Computed values

r2SCAN+D3(BJ) gives N2O in #62 ([001]–[100] shear strain: +1.12%) an elastic strain energy of -0.259 meV atom⁻¹ and a τ of 0.056 GPa.
PBE0 predicts that Hf3PtS6Se2 in #12 has a calculated minimum direct energy gap of 2.131 eV.
DFT (PBEsol) gives Mg2Sc6O in #225 (under 4.5 GPa pressure) an electronic DOS in a window of about ±0.2 eV centered on the Fermi energy of 1.023 states/eV per atom.
r2SCAN+D3(BJ) predicts that HfWS4 in #12 has an average distance from the W site to its 6 nearest neighbors of 2.437 Å.